clean Rh(111) surface after uptake of 24.1 O atoms/nm², removal of one surface atom as RhO2(g), 0.75 nm² surface cell by rev-vdW-DF2//r2SCAN+rVV10 (remark: not checked against measurements; a rebuilt layer, which a real surface needn't reach; an upper bound; r2SCAN+rVV10's magnetism here may be an artefact) → removal energy of the most easily removed site found, with surface species providing any ligands 5.93 eV
unmodified GaN (10-10) surface, ordered monolayer of the sulfonic acid C10H5F17O3S (R-SO3H → RSO3* + H*, R = 1H,1H,2H,2H-perfluorodecyl, H* on a surface anion), molecular coverage 3.04 nm⁻², 1 per periodic cell by r2SCAN+rVV10 on rev-vdW-DF2 geometries (remark: this kind of calculation missed its lab check; such changes were mostly too negative) → work function change upon coating (vacuum level shift, no band bending) 0.43 eV
α-cristobalite SiO2(101) with a single-silanol density of 4.9 nm⁻², reaction O-H* + Ti(OMe)4 → O-Ti(OMe)3* + MeOH (first ligand exchange), 1.63 nm² supercell by HSE06-D3(BJ)//r2SCAN+rVV10 (remark: r2SCAN+rVV10 missed its lab check on barriers) → energy barrier relative to the adsorbed reactants 0.03 eV, energy of the transition state with respect to the infinitely separated reactants -0.96 eV, E_a,rev (from adsorbed products) 0.55 eV, maximum rise in energy from any state to a later one on the full reaction and desorption profile 0.70 eV
aminated monoclinic HfO2(001), with 3.8 bridging NH2 and 3.8 bridging OH per nm², etch step *Hf + *OH + HF(g) + H2O(g) → *Hf-F + H2O(g) + H2O(g) (HF turning OH into H2O, with H2O as the proton's relay), 1.06 nm² cell by r2SCAN+rVV10 (remark: not checked against measurements; a barrierless path may exist; other bonds change too; the path doesn't form the gaseous product; the surface is metastable, as it has a lower form) → E_a,rev (from the adsorbed products) 0.82 eV
Si(100)-(2×1), with one Cl on each dimer atom, etch step (*Si)2(*SiCl)SiCl + CF3(g) → (*Si)(*SiCl)SiCl(CF3) + *Si• (CF3• breaking the Si-Si back bond), 1.18 nm² cell by RPBE//r2SCAN+rVV10 (remark: r2SCAN+rVV10 missed its lab check on barriers; a higher saddle may lie on the way; a lower path may exist; semilocal DFT tends to lower or remove radicals' barriers) → activation barrier relative to the adsorbed reactants 1.77 eV, E_TS (relative to separated reactants) 1.84 eV, E_a,rev 0.90 eV, effective activation energy E_a,eff (greatest rise from any state to any later state) 1.84 eV
otherwise clean AlN(10-10), reaction Al(CH3)2* + H* → AlCH3* + CH4(g) (elimination from an adsorbed fragment; the group's CH3 leaves with the other site's H) at two bonded surface atoms (Al-H and N-Al(CH3)2), 1.23 nm² cell by r2SCAN+rVV10 (remark: the surface rearranged as it relaxed) → change in zero-point energy on reaction to the separated products 0.03 eV
INT2 structure on the aqueous-phase pathway for Si–Ge scission of Si(OH)3-Ge(GeH3)3 (a molecular model of SiGe) by the OH⁻ anion, 3 further explicit waters, etchant at 1 mol/L, associative path; at this point: with the bond broken and a new group on the center by ωB97M-V/SMD//B3LYP-D4 → charge of the central Si in Knizia's intrinsic atomic orbital scheme 1.94 e, IAO charge q(Ge) of the leaving atom -0.45 e
4H-SiC (P63mc, no. 186), O-S pair (O_i–S_C), 4H polytype, charge 0, on the C site with 4 Si at 1.89 Å, atom: S with 4 Si at 2.07 to 2.27 Å and 1 O at 2.29 Å, part of the defect by r2SCAN ΔSCF (remark: such values missed their lab check, which had only other elements) → S 2p core-level binding energy shift relative to substitutional S on the C site in charge state +2 -1.66 eV, initial-state component of the S 2p XPS chemical shift, referenced to sulfur substituting for carbon in the +2 charge state -1.66 eV, final-state screening term in ΔE_B(S 2p) relative to S_C(q = +2) 0.00 eV